Calculated properties

Task: estimate the HSE06 result for a F vacancy defect in Rb2PdF6 (space group Fm-3m, No. 225).
Answer: donor level (1+/0) above E_v 1.19 eV, donor level (1+/0) below E_c 3.42 eV, acceptor level (0/1-) above E_v 4.47 eV and acceptor level (0/1-) below E_c 0.13 eV

Q: What does r2SCAN with HSE06 band edges give for a H interstitial defect in MgP2O6 (magnesium metaphosphate) (space group C2/c, No. 15)?
A: The transition level (1+/1-) above E_v is 4.49 eV and the transition level (1+/1-) below E_c is 3.25 eV.

Q: What does r²SCAN give for Cd on Ga's site next to P on N's site in wurtzite GaN (space group P63mc) (remark: Cd_Ga–P_N(+5) can rearrange into a lower defect; Cd_Ga–P_N(+5) may not be converged; Cd_Ga–P_N(+4) can rearrange into a lower defect; Cd_Ga–P_N(+4) may not be converged; Cd_Ga–P_N can rearrange into a lower defect)?
A: The transition level (5+/4+) above E_v is -0.05 eV.

Q: What does r2SCAN with HSE06 band edges give for a Pd interstitial defect in B-tantalum pentoxide (remark: further charges may be stable)?
A: The transition level (4+/3+) above E_v is 1.89 eV, the transition level (4+/3+) below E_c is 2.81 eV, the triple donor level (3+/2+) above E_v is 2.15 eV, the triple donor level (3+/2+) below E_c is 2.54 eV, the double donor level (2+/1+) above E_v is 2.66 eV and the double donor level (2+/1+) below E_c is 2.03 eV.

Task: estimate the HSE06 result for a Mg vacancy defect in α-magnesium bismuthide (site 1a at 0 0 0).
Answer: acceptor level (0/1-) above E_v 0.00 eV, acceptor level (0/1-) below E_c 0.24 eV, double acceptor level (1-/2-) above E_v 0.01 eV and double acceptor level (1-/2-) below E_c 0.23 eV

Task: estimate the HSE06 result for a Tb substitutional on Li in LiMg2RuH7 (space group P6_3/mmc, No. 194) (remark: 4f levels left out).
Answer: double donor level (2+/1+) above E_v 3.68 eV, double donor level (2+/1+) below E_c 0.86 eV, donor level (1+/0) above E_v 3.94 eV and donor level (1+/0) below E_c 0.60 eV

Q: What does r2SCAN with HSE06 band edges give for a Mg antisite on the Hf site in Mg2HfO4 (space group C2/m, No. 12) (remark: further charges may be stable)?
A: The double acceptor level (1-/2-) above E_v is 2.06 eV and the double acceptor level (1-/2-) below E_c is 3.42 eV.

Task: estimate the DD-RSH-CAM result for a Sr substitutional on Ag in KAgHfTe2Se (space group P2_1/m, No. 11).
Answer: donor level (1+/0) above E_v 0.76 eV and donor level (1+/0) below E_c 0.03 eV

Q: What does r²SCAN give for a Si–Ta defect pair (Si_Hf–Ta_Hf) in ordered Hf0.5Zr0.5O2 (space group Pc, No. 7) (an ordered alloy)?
A: The double donor level (2+/1+) above E_v is 0.13 eV and the transition level (1+/1-) above E_v is 4.02 eV.

Q: What does DD-RSH-CAM give for Li on Zn's site in Mg2ZnP2 (space group P3m1)?
A: The acceptor level (0/1-) above E_v is 0.00 eV and the acceptor level (0/1-) below E_c is 1.76 eV.

Q: What does HSE06 give for a P substitutional on Si in SnSiSe3 (space group P2_1/c, No. 14)?
A: The transition level (1+/1-) above E_v is 1.03 eV and the transition level (1+/1-) below E_c is 1.18 eV.

Task: estimate the r²SCAN result for a vacancy of Al next to a vacancy of O in rhombohedral LaAlO3 (space group R-3c) (remark: the host may rearrange around v_Al–v_O(+1)).
Answer: transition level (1+/1-) above E_v 0.21 eV

Q: What does r2SCAN+rVV10 with HSE06 band edges give for a S substitutional on P in SrPTe3 (space group P2_1/c, No. 14)?
A: The transition level (1+/1-) above E_v is 1.13 eV, the transition level (1+/1-) below E_c is 0.72 eV, the double acceptor level (1-/2-) above E_v is 1.59 eV, the double acceptor level (1-/2-) below E_c is 0.26 eV, the triple acceptor level (2-/3-) above E_v is 1.78 eV and the triple acceptor level (2-/3-) below E_c is 0.07 eV.

Q: What does DD-RSH-CAM give for a F substitutional on O in CaP4O11 (space group Cmce, No. 64) (site 8f at 0 0.13 0.4)?
A: The transition level (1+/1-) above E_v is 6.95 eV and the transition level (1+/1-) below E_c is 3.87 eV.

Task: estimate the HSE06 result for a Mg substitutional on Cu in Cu2HgSiTe2Se2 (space group C2, No. 5).
Answer: donor level (1+/0) above E_v 0.84 eV and donor level (1+/0) below E_c 0.00 eV

Q: What does DD-RSH-CAM give for interstitial H in K2Pb(OH)6 (space group R-3)?
A: The transition level (1+/1-) above E_v is 4.64 eV and the transition level (1+/1-) below E_c is 1.33 eV.

Q: What does r2SCAN+rVV10 with HSE06 band edges give for a Br self-interstitial in BaThBr6 (space group Pmma, No. 51)?
A: The donor level (1+/0) above E_v is 1.35 eV, the donor level (1+/0) below E_c is 2.65 eV, the acceptor level (0/1-) above E_v is 1.36 eV and the acceptor level (0/1-) below E_c is 2.63 eV.

Q: What does HSE06 give for a H interstitial defect in YSc3O6 (space group P2_1/m, No. 11)?
A: The transition level (1+/1-) above E_v is 3.60 eV and the transition level (1+/1-) below E_c is 0.67 eV.

Task: estimate the r2SCAN with HSE06 band edges result for a Fe substitutional on Zn in Sr2ZnS3 (space group Pnma, No. 62).
Answer: donor level (1+/0) above E_v 1.46 eV, donor level (1+/0) below E_c 1.92 eV, acceptor level (0/1-) above E_v 2.77 eV and acceptor level (0/1-) below E_c 0.60 eV

Task: estimate the HSE06 result for S on Bi's site in Bi3In5S12 (space group C2/m) (site 4i at 0.32 0 0.77).
Answer: transition level (1+/1-) above E_v 1.30 eV and transition level (1+/1-) below E_c 0.79 eV

Task: estimate the HSE06 result for a N substitutional on Te in ordered Mg0.2Cd0.8Te (space group R3m, No. 160) (site 3a at 0 0 0.35).
Answer: acceptor level (0/1-) above E_v 0.09 eV and acceptor level (0/1-) below E_c 1.69 eV

Q: What does r2SCAN+rVV10 with HSE06 band edges give for Ba on Rb's site in Rb2TbScTe4 (space group P2/m) (site 1e at 0.5 0.5 0) (remark: 4f levels left out)?
A: The donor level (1+/0) above E_v is 1.66 eV and the donor level (1+/0) below E_c is 0.05 eV.

Task: estimate the r2SCAN with HSE06 band edges result for a Mg antisite on the Zr site in MgZrN2 (space group I4_1/amd, No. 141) (remark: further charges may be stable).
Answer: acceptor level (0/1-) above E_v 0.00 eV, acceptor level (0/1-) below E_c 1.59 eV, double acceptor level (1-/2-) above E_v 0.01 eV and double acceptor level (1-/2-) below E_c 1.58 eV

Q: What does DD-RSH-CAM give for a Li substitutional on Cd in zinc-blende cadmium sulfide?
A: The transition level (1+/1-) above E_v is 0.84 eV and the transition level (1+/1-) below E_c is 1.85 eV.

Q: What does HSE06 give for interstitial Li in Cu3N (space group Pm-3m)?
A: The donor level (1+/0) above E_v is 0.85 eV and the donor level (1+/0) below E_c is 0.02 eV.

Q: What does r2SCAN with HSE06 band edges give for a F substitutional on S in YPS (space group Pnma, No. 62) (site 4c at 0.01 0.25 0.32)?
A: The donor level (1+/0) above E_v is 0.89 eV and the donor level (1+/0) below E_c is 0.02 eV.

Q: What does HSE06 give for a Sn antisite on the Tb site in Tb3CuSnS7 (space group P6_3, No. 173) (remark: further charges may be stable; 4f levels left out)?
A: The transition level (1+/1-) above E_v is 0.67 eV and the transition level (1+/1-) below E_c is 1.89 eV.

Task: estimate the r2SCAN with HSE06 band edges result for a H interstitial defect in La3CuO2S3 (space group Pnma, No. 62).
Answer: transition level (1+/1-) above E_v 1.18 eV and transition level (1+/1-) below E_c 0.65 eV

Q: What does r2SCAN with HSE06 band edges give for interstitial Sc in Y3ScO6 (space group Ia-3)?
A: The triple donor level (3+/2+) above E_v is 3.72 eV, the triple donor level (3+/2+) below E_c is 1.65 eV, the double donor level (2+/1+) above E_v is 4.44 eV, the double donor level (2+/1+) below E_c is 0.92 eV, the donor level (1+/0) above E_v is 4.61 eV and the donor level (1+/0) below E_c is 0.76 eV.

Task: estimate the HSE06 result for Bi vacancy in Bi4Se3S3 (space group Pmc21) (site 2a at 0 0.09 0).
Answer: transition level (3+/1+) above E_v 0.52 eV and transition level (3+/1+) below E_c 1.16 eV

Task: estimate the DD-RSH-CAM result for O vacancy in As2O5 (space group P41212) (site 8b at 0.16 0.26 0.77) (remark: further charges may be stable).
Answer: transition level (2+/0) above E_v 3.56 eV and transition level (2+/0) below E_c 2.29 eV

Q: What does DD-RSH-CAM give for an O vacancy defect in K2Ge(IO3)6 (space group R-3, No. 148) (site 18f at 0.06 0.54 0.12) (remark: further charges may be stable)?
A: The transition level (2+/0) above E_v is 2.54 eV and the transition level (2+/0) below E_c is 3.28 eV.